Calculated properties

With r2SCAN+rVV10//rev-vdW-DF2, we obtain for the sublimation Hg2(S2CNEt2)4(s) → Hg2(S2CNEt2)4(g) (molecular crystal, space group P21/c, 2 formula units per primitive cell) (remark: the same calculation in rev-vdW-DF2 missed its lab check on differences between like compounds) a static sublimation energy (no vibrations) of 262.8 kJ/mol and a sublimation enthalpy at 298 K (estimated as the static energy minus 2RT) of 257.8 kJ/mol.
Calculations on the sublimation La2(OtBu)2(C5H5)4(s) → La2(OtBu)2(C5H5)4(g) (molecular crystal, space group P21/c, 2 formula units per primitive cell, hypothetical packing copied from the Er analogue) with r2SCAN-D4//rev-vdW-DF2 (remark: the same calculation in rev-vdW-DF2 missed its lab check on differences between like compounds) yield a static sublimation energy (no vibrations) of 151.6 kJ/mol, a sublimation enthalpy at 298 K of 146.8 kJ/mol and a D4 dispersion part of the static sublimation energy of 98.8 kJ/mol.
Calculations on the direct conversion of solid CdBr₂ into CdBr₂ vapor (layered structure, space group R-3m, 1 formula unit per primitive cell) with PBE0-D4//rev-vdW-DF2 (remark: the same calculation in rev-vdW-DF2 missed its lab check on differences between like compounds; the volume may be wrong, to judge by measurements) yield a static sublimation energy (no vibrations) of 171.2 kJ/mol, a sublimation enthalpy at 298 K of 167.7 kJ/mol and a D4 dispersion part of the static sublimation energy of 70.0 kJ/mol.
Calculations on the sublimation Ti2(C8H13O3)2(OiPr)6(s) → Ti2(C8H13O3)2(OiPr)6(g) (C8H13O3 has SMILES CC([O-])=CC(=O)OC(C)(C)C) (molecular crystal, space group P-1, 2 formula units per primitive cell, hypothetical packing copied from the Zr analogue) with r2SCAN+rVV10//rev-vdW-DF2 (remark: the same calculation in rev-vdW-DF2 missed its lab check on differences between like compounds) yield a static sublimation energy (no vibrations) of 170.2 kJ/mol and a sublimation enthalpy at 298 K (estimated as the static energy minus 2RT) of 165.3 kJ/mol.
Calculations on the sublimation 1/2 Ti2(dmap)2(OiPr)6(s) → TiC14H33NO4(g) (molecular crystal, space group P-1, 2 formula units per primitive cell, hypothetical packing copied from the Zr analogue, an ordered model of a disordered crystal) with PBE0-D4//rev-vdW-DF2 (remark: the same calculation in rev-vdW-DF2 missed its lab check on differences between like compounds; the molecule's bonding changes as it leaves the crystal) yield a static sublimation energy (no vibrations) of 64.0 kJ/mol and a sublimation enthalpy at 298 K (estimated as the static energy minus 2RT) of 59.1 kJ/mol.
Calculations on solid Fe(C16H28P)2 (C16H28P has SMILES CCCc1[p-]c(CCC)c(CCC)c1CCC) (molecular crystal, space group P21/c, 4 formula units per primitive cell, an ordered model of a disordered crystal) with r2SCAN+rVV10//rev-vdW-DF2 (remark: the same calculation in rev-vdW-DF2 missed its lab check on differences between like compounds) yield a static sublimation energy (no vibrations) of 184.7 kJ/mol and a sublimation enthalpy at 298 K (estimated as the static energy minus 2RT) of 179.7 kJ/mol.
With r2SCAN-D4//rev-vdW-DF2, we obtain for solid Fe(C17H23)2 (C17H23 has SMILES Cc1ccc(C)[c-]2c(C(C)C)cc(C(C)C)c12) (molecular crystal, space group P-1, 4 formula units per primitive cell) (remark: the same calculation in rev-vdW-DF2 missed its lab check on differences between like compounds) a static sublimation energy (no vibrations) of 132.5 kJ/mol, a sublimation enthalpy at 298 K (estimated as the static energy minus 2RT) of 127.5 kJ/mol and a D4 dispersion part of the static sublimation energy of 100.1 kJ/mol.
Calculations on solid La(C12H19N2)3 (C12H19N2 has SMILES CC(C)N=C(C#CC1CC1)[N-]C(C)C) (molecular crystal, space group P-1, 2 formula units per primitive cell, hypothetical packing copied from the Ho analogue, an ordered model of a disordered crystal) with PBE0-D4//rev-vdW-DF2 (remark: the same calculation in rev-vdW-DF2 missed its lab check on differences between like compounds) yield a static sublimation energy (no vibrations) of 168.9 kJ/mol, a sublimation enthalpy at 298 K (estimated as the static energy minus 2RT) of 163.9 kJ/mol and a D4 dispersion part of the static sublimation energy of 196.4 kJ/mol.
With r2SCAN-D4//rev-vdW-DF2, we obtain for solid Pr(diglyme)(hfac)3 (molecular crystal, space group P21/c, 4 formula units per primitive cell, an ordered model of a disordered crystal) (remark: the same calculation in rev-vdW-DF2 missed its lab check on differences between like compounds) a static sublimation energy (no vibrations) of 151.8 kJ/mol, a sublimation enthalpy at 298 K (estimated as the static energy minus 2RT) of 146.8 kJ/mol and a D4 dispersion part of the static sublimation energy of 88.4 kJ/mol.
Calculations on solid Pd(C11H21N2)(allyl) (C11H21N2 has SMILES CC(=CC(C)=NC(C)C)[N-]C(C)C) (molecular crystal, space group P21/c, 4 formula units per primitive cell) with r2SCAN-D4//rev-vdW-DF2 (remark: the same calculation in rev-vdW-DF2 missed its lab check on differences between like compounds) yield a static sublimation energy (no vibrations) of 109.9 kJ/mol, a sublimation enthalpy at 298 K (estimated as the static energy minus 2RT) of 105.0 kJ/mol and a D4 dispersion part of the static sublimation energy of 71.1 kJ/mol.
With r2SCAN-D4//rev-vdW-DF2, we obtain for the sublimation 2 CdI2(s) → Cd2I4(g) (layered structure, space group P3m1, 13 formula units per primitive cell) (remark: the same calculation in rev-vdW-DF2 missed its lab check on differences between like compounds) a static sublimation energy (no vibrations) of 196.6 kJ/mol and a sublimation enthalpy at 298 K (estimated as the static energy minus 2RT) of 191.7 kJ/mol.
With r2SCAN-D4//rev-vdW-DF2, we obtain for solid Ni(C14H20Si2) (C14H20Si2 has SMILES C[Si](C)(c1ccc[cH-]1)[Si](C)(C)[c-]1cccc1) (molecular crystal, space group P21/c, 8 formula units per primitive cell) (remark: the same calculation in rev-vdW-DF2 missed its lab check on differences between like compounds) a static sublimation energy (no vibrations) of 101.6 kJ/mol, a sublimation enthalpy at 298 K (estimated as the static energy minus 2RT) of 96.7 kJ/mol and a D4 dispersion part of the static sublimation energy of 67.0 kJ/mol.
With rev-vdW-DF2, we obtain for the sublimation 1/2 Al2(C6H15OSi)4H2(s) → AlC12H31O2Si2(g) (C6H15OSi has SMILES CC(C)(C)[Si](C)(C)[O-]) (molecular crystal, space group Pbcn, 4 formula units per primitive cell) (remark: this method missed its lab check on differences between like compounds; this functional's sublimation energies depend on the pseudopotentials) a static sublimation energy (no vibrations) of 208.4 kJ/mol and a sublimation enthalpy at 298 K (estimated as the static energy minus 2RT) of 203.4 kJ/mol.
With r2SCAN-D4//rev-vdW-DF2, we obtain for solid Ce(C13H28N3)3 (C13H28N3 has SMILES CC(C)N=C([N-]C(C)C)N(C(C)C)C(C)C) (molecular crystal, space group P21/c, 4 formula units per primitive cell) (remark: the same calculation in rev-vdW-DF2 missed its lab check on differences between like compounds) a static sublimation energy (no vibrations) of 155.6 kJ/mol, a sublimation enthalpy at 298 K (estimated as the static energy minus 2RT) of 150.6 kJ/mol and a D4 dispersion part of the static sublimation energy of 123.3 kJ/mol.
With r2SCAN-D4//rev-vdW-DF2, we obtain for the sublimation 1/2 Mg2(tBu)4(s) → MgC8H18(g) (molecular crystal, space group P21/c, 4 formula units per primitive cell) (remark: the same calculation in rev-vdW-DF2 missed its lab check on differences between like compounds) a static sublimation energy (no vibrations) of 125.4 kJ/mol and a sublimation enthalpy at 298 K (estimated as the static energy minus 2RT) of 120.4 kJ/mol.
Calculations on solid Fe(C12H28N2)Cl2 (C12H28N2 has SMILES CN(CCN(C)C(C)(C)C)C(C)(C)C) (molecular crystal, space group C2/c, 2 formula units per primitive cell) with rev-vdW-DF2 (remark: this method missed its lab check on differences between like compounds; this functional's sublimation energies depend on the pseudopotentials) yield a static sublimation energy (no vibrations) of 144.4 kJ/mol, a sublimation enthalpy at 298 K (estimated as the static energy minus 2RT) of 139.5 kJ/mol, an energy to separate the crystal into unrelaxed molecules of 151.1 kJ/mol and an energy change of a free molecule on relaxing from its shape in the crystal of -6.7 kJ/mol.